Relaxed structures from a DFT study of B on Si's site next to Mg on Si's site in SiC (P63mc); 4H polytype, on the quasi-cubic site of Si and the quasi-cubic site of Si

They can include metastable forms, forms that only their symmetry keeps from distorting, and reference structures, such as a clean host or a free molecule. Many lattices were held, and may come from another functional. Learned potentials proposed many of the starting structures, and made any amorphous part.

A supercell with the defect (1 B, 80 C, 1 Mg and 78 Si atoms, net moment 3 μB), relaxed in HSE06:
160
Lattice="-6.1558 10.6622 0 7.6948 -2.6655 -10.0772 -12.3116 -5.3311 0" pbc="T T T"
Si -0.016 -5.391 -10.07
Si 1.536 -2.632 -10.066
Si 4.627 -2.638 -10.07
Si -9.219 -0.002 -10.075
Si -6.138 0.029 -10.076
Si 0.008 0.002 -10.073
B -4.646 2.642 -10.057
Si -1.559 2.624 -10.065
Si 0.023 5.321 -10.068
C -4.622 2.659 -8.308
C -6.155 -5.326 -8.187
C -3.08 -5.331 -8.188
C -7.694 -2.662 -8.188
C -4.616 -2.664 -8.19
C -1.538 -2.666 -8.188
C 1.541 -2.657 -8.182
C 4.62 -2.658 -8.184
C -9.23 0 -8.186
C -6.154 -0.001 -8.187
C -3.077 0 -8.189
C 0.003 0.001 -8.186
C 3.078 0.004 -8.19
C -10.771 2.665 -8.189
C -7.695 2.664 -8.189
C -1.536 2.661 -8.184
C 1.537 2.667 -8.188
C -6.162 5.329 -8.186
C 0.008 5.331 -8.182
C -3.076 5.334 -7.985
Si -4.618 -6.22 -7.559
Si -3.08 -3.554 -7.559
Si 0 -3.558 -7.561
Si -6.154 -3.549 -7.559
Si -7.691 -0.885 -7.558
Si -4.616 -0.888 -7.561
Si -1.542 -0.885 -7.562
Si 1.539 -0.881 -7.551
Si 4.617 -0.881 -7.558
Si -9.229 1.777 -7.559
Si -6.134 1.788 -7.595
Si -3.108 1.789 -7.595
Si -0.001 1.774 -7.555
Si 3.078 1.78 -7.56
Si -7.7 4.437 -7.56
Si -4.644 4.396 -7.582
Si 1.547 4.442 -7.553
Si 0.003 7.111 -7.555
Si -1.516 4.428 -7.543
Si -3.077 7.133 -7.54
C -7.701 -6.22 -5.668
C -9.238 -3.556 -5.665
C -6.158 -3.554 -5.663
C -3.081 -3.555 -5.659
C -10.771 -0.889 -5.659
C -7.695 -0.891 -5.662
C -4.618 -0.895 -5.659
C -1.54 -0.888 -5.665
C 1.538 -0.885 -5.657
C -12.313 1.778 -5.659
C -9.236 1.777 -5.661
C -6.152 1.782 -5.684
C -3.086 1.782 -5.682
C -0.002 1.775 -5.661
C -10.776 4.441 -5.666
C -7.699 4.442 -5.665
C -4.624 4.433 -5.665
C -6.154 7.108 -5.665
C -1.53 4.439 -5.644
C -3.077 7.12 -5.641
Si -6.163 -5.334 -5.052
Si -6.154 0.009 -5.057
Si -3.08 0.007 -5.056
Si -9.231 -5.329 -5.031
Si -7.698 -2.67 -5.041
Si -4.619 -2.671 -5.03
Si -1.538 -2.666 -5.048
Si -12.305 0.002 -5.033
Si -9.231 0.001 -5.037
Si -0.001 0.001 -5.037
Si -13.845 2.674 -5.027
Si -10.773 2.668 -5.033
Si -7.69 2.664 -5.049
Si -4.619 2.661 -5.044
Si -1.544 2.66 -5.043
Si 1.538 2.665 -5.038
Si -9.237 5.328 -5.042
Si -6.16 5.329 -5.045
Si -3.08 5.331 -5.048
Si -4.62 8.003 -5.033
C -10.775 -2.668 -3.15
C -7.703 -2.681 -3.154
C -6.154 0.011 -3.168
C -3.079 0.009 -3.164
C -7.692 2.664 -3.157
C -4.617 2.667 -3.152
C -1.541 2.665 -3.152
C -12.33 5.317 -3.183
C -9.237 5.323 -3.153
C -6.159 5.331 -3.152
C -3.079 5.332 -3.152
C -7.69 7.991 -3.159
C -9.229 -5.332 -3.141
C -4.623 -2.683 -3.106
C -12.311 0.001 -3.146
C -9.234 -0.003 -3.146
C 0 -0.001 -3.146
C -13.846 2.668 -3.14
C -10.777 2.668 -3.142
C -4.617 7.997 -3.146
Si -7.675 -4.461 -2.485
Si -10.766 -4.445 -2.516
Si -12.311 -1.777 -2.522
Si -9.234 -1.783 -2.521
Si -6.182 -1.762 -2.548
Si -3.062 -1.766 -2.538
Si -13.85 0.893 -2.518
Si -10.773 0.892 -2.516
Si -7.694 0.89 -2.526
Si -4.616 0.891 -2.529
Si -1.536 0.89 -2.521
Si -9.232 3.546 -2.522
Si -15.386 3.554 -2.513
Si -12.313 3.571 -2.488
Si -6.156 3.554 -2.524
Si -3.077 3.557 -2.523
Si -10.806 6.157 -2.521
Si -7.704 6.217 -2.525
Si -4.618 6.22 -2.521
Si -6.154 8.884 -2.519
C -6.35 -1.662 -0.692
C -10.912 5.858 -0.659
C -9.068 8.984 -0.68
C -10.752 -4.445 -0.621
C -12.307 -1.771 -0.626
C -9.242 -1.788 -0.625
C -13.844 0.903 -0.623
C -10.776 0.898 -0.621
C -7.703 0.903 -0.627
C -4.612 0.898 -0.627
C -1.52 0.91 -0.624
C -9.222 3.525 -0.626
C -15.384 3.552 -0.621
C -12.312 3.642 -0.591
C -6.154 3.557 -0.626
C -3.073 3.564 -0.625
C -13.749 6.153 -0.585
C -7.721 6.215 -0.624
C -4.622 6.221 -0.623
C -6.135 8.884 -0.623
Mg -10.81 7.891 -0.066
Si -13.847 -2.651 0.001
Si -10.779 -2.673 0
Si -15.387 0.011 -0.002
Si -12.312 0.007 -0.003
Si -9.236 -0.002 -0.001
Si -10.795 2.691 -0.002
Si -4.614 2.677 -0.003
Si -18.454 5.331 -0.001
Si -15.345 5.328 -0.003
Si -6.164 5.331 -0.002

A supercell with the defect (1 B, 80 C, 1 Mg and 78 Si atoms, net moment 1 μB), relaxed in HSE06:
160
Lattice="-6.1558 10.6622 0 7.6948 -2.6655 -10.0772 -12.3116 -5.3311 0" pbc="T T T"
Si -3.094 -5.333 -10.075
Si -1.532 -2.668 -10.074
Si 1.558 -2.642 -10.055
Si -9.219 0.005 -10.076
Si -3.023 0.006 -10.074
Si 0.052 -0.024 -10.068
Si -6.124 0.091 -10.064
Si -7.679 2.682 -10.066
Si -0.033 -5.364 -10.044
Si -1.574 2.547 -10.049
B -4.739 2.826 -9.935
C -4.65 2.688 -8.277
C -6.159 -5.328 -8.19
C -3.085 -5.328 -8.186
C -7.69 -2.653 -8.194
C -4.616 -2.66 -8.192
C -1.54 -2.663 -8.185
C 1.545 -2.666 -8.176
C 4.612 -2.675 -8.193
C -9.229 0.002 -8.189
C -6.134 0.025 -8.19
C -3.074 0.004 -8.191
C 0.012 -0.006 -8.183
C 3.081 0.004 -8.194
C -10.777 2.662 -8.19
C -7.706 2.672 -8.18
C -1.549 2.653 -8.182
C 1.532 2.667 -8.191
C -6.169 5.336 -8.169
C -0.008 5.325 -8.189
C -3.101 5.311 -8.041
Si -4.623 -6.224 -7.565
Si -3.082 -3.554 -7.555
Si 0.001 -3.552 -7.552
Si -6.156 -3.55 -7.566
Si -7.689 -0.878 -7.566
Si -4.609 -0.889 -7.557
Si -1.534 -0.886 -7.556
Si 4.611 -0.9 -7.573
Si -9.239 1.778 -7.56
Si -6.15 1.807 -7.57
Si -3.116 1.796 -7.587
Si -0.004 1.773 -7.554
Si 3.077 1.781 -7.566
Si 1.533 4.445 -7.562
Si -0.009 7.102 -7.564
Si 1.548 -0.89 -7.548
Si -7.705 4.446 -7.548
Si -4.624 4.439 -7.538
Si -1.56 4.444 -7.549
Si -3.077 7.08 -7.549
C -7.71 -6.226 -5.683
C -9.239 -3.555 -5.67
C -6.161 -3.555 -5.673
C -3.083 -3.562 -5.654
C -10.772 -0.891 -5.664
C -7.691 -0.89 -5.668
C -4.617 -0.905 -5.654
C -1.541 -0.891 -5.664
C 1.539 -0.888 -5.654
C -12.315 1.772 -5.663
C -9.234 1.772 -5.665
C -6.153 1.778 -5.672
C -3.095 1.781 -5.681
C -0.005 1.772 -5.661
C -10.782 4.436 -5.672
C -7.705 4.439 -5.655
C -6.154 7.106 -5.659
C -4.64 4.429 -5.635
C -1.531 4.431 -5.647
C -3.078 7.117 -5.642
Si -6.177 -5.338 -5.086
Si -6.151 0.003 -5.053
Si -10.773 2.658 -5.052
Si -9.233 -5.33 -5.037
Si -7.7 -2.672 -5.049
Si -4.622 -2.687 -5.021
Si -1.536 -2.67 -5.041
Si -9.232 -0.003 -5.044
Si -3.08 0.004 -5.048
Si -0.002 -0.003 -5.035
Si -7.691 2.66 -5.046
Si -4.622 2.664 -5.03
Si -1.546 2.661 -5.043
Si 1.534 2.664 -5.043
Si -9.244 5.321 -5.042
Si -6.163 5.328 -5.029
Si -3.081 5.328 -5.05
Si -0.001 5.326 -5.04
Si -4.613 7.997 -5.031
Si -1.539 7.999 -5.04
C -10.778 -2.669 -3.152
C -7.706 -2.683 -3.157
C -6.146 -0.002 -3.168
C -3.081 -0.005 -3.167
C -10.762 2.657 -3.161
C -7.679 2.65 -3.158
C -1.542 2.658 -3.151
C -12.357 5.31 -3.224
C -7.692 7.981 -3.162
C -9.232 -5.328 -3.139
C -4.626 -2.717 -3.079
C -12.309 0 -3.148
C -9.229 -0.007 -3.15
C -0.003 -0.007 -3.145
C -13.838 2.673 -3.14
C -4.612 2.66 -3.141
C -9.246 5.304 -3.147
C -6.166 5.33 -3.137
C -3.075 5.335 -3.146
C -4.613 7.998 -3.141
Si -12.287 3.574 -2.56
Si -7.684 -4.457 -2.491
Si -10.776 -4.446 -2.517
Si -12.316 -1.779 -2.524
Si -9.237 -1.785 -2.523
Si -6.179 -1.775 -2.549
Si -3.054 -1.778 -2.508
Si -13.842 0.899 -2.525
Si -10.769 0.885 -2.526
Si -7.684 0.877 -2.525
Si -4.608 0.883 -2.522
Si -1.543 0.883 -2.516
Si -9.213 3.523 -2.529
Si -15.383 3.559 -2.518
Si -6.147 3.55 -2.52
Si -3.071 3.558 -2.522
Si -10.836 6.097 -2.541
Si -7.715 6.214 -2.52
Si -4.619 6.221 -2.519
Si -6.157 8.877 -2.514
C -6.362 -1.669 -0.697
C -12.126 3.752 -0.67
C -11.06 5.579 -0.662
C -9.117 8.942 -0.686
C -10.766 -4.439 -0.621
C -12.311 -1.761 -0.626
C -9.25 -1.783 -0.624
C -10.769 0.899 -0.628
C -7.685 0.88 -0.626
C -4.602 0.895 -0.625
C -1.528 0.908 -0.621
C -13.812 0.962 -0.625
C -9.163 3.478 -0.631
C -15.363 3.576 -0.621
C -6.135 3.555 -0.624
C -3.057 3.582 -0.624
C -13.776 6.181 -0.567
C -7.766 6.206 -0.623
C -4.626 6.229 -0.622
C -6.131 8.875 -0.619
Si -13.845 -2.657 -0.003
Si -15.383 0.033 -0.002
Si -12.303 0.015 -0.002
Si -3.064 -0.019 -0.01
Si -4.596 2.677 -0.004
Si -6.179 5.33 -0.002
Mg -10.793 7.848 -0.042
Si -7.706 8.002 -0.006
Si -6.156 10.657 -0.004
